DFT results

With DFT-r2SCAN, we obtain for Pt at the coincidence interface of Mo(110) with β-Si3N4(0001) (one solute atom per 1.05 nm², matched at 15:2 surface cells, rotated by 19.5°, Si3N4 strained by 3.6% and 1.5%) (remark: not checked against measurements; an idealized interface, with no sites tried inside the Si3N4; the fracture surfaces are metastable; the parted face has a broken bond, near which the guest sits; includes a transfer of charge that parted faces wouldn't have) an E_seg^FS, solute from a bulk substitutional site in Mo to the Si3N4 fracture surface (negative = binding) of -0.80 eV.

Calculations on solute Zn at the Mo(110)/bcc-Ta(110) CSL heterointerface (one solute atom per 0.63 nm², matched at 9:8 surface cells, rotated by 19.5°, Ta strained by 1.1% and 1.1%) with DFT-r2SCAN (remark: not checked against measurements; an idealized interface, with no sites tried inside the Ta; an atom of the conductor has entered the other material) yield a surface segregation energy, substitutional solute in bulk Mo to the Mo fracture surface, negative if bound of -1.79 eV.

With DFT-r2SCAN, we obtain for Au at the coincidence-site interface joining Mo(001) to TiN(001) (one solute atom per 0.79 nm², matched at 8:9 surface cells, rotated by 45°, TiN strained by -0.7% and -0.7%) (remark: not checked against measurements; an idealized interface, with no sites tried inside the TiN) an E_seg^FS, solute from a bulk substitutional site in Mo to the TiN fracture surface (negative = binding) of -0.48 eV.

With DFT-r2SCAN, we obtain for Ni at a Σ = 5 (001) twist boundary in bcc Mo (one solute atom per 0.99 nm²) (remark: not checked against measurements) a ΔE_seg,FS from substitutional bulk Mo, solute in as-cleaved position, negative if bound of -1.27 eV.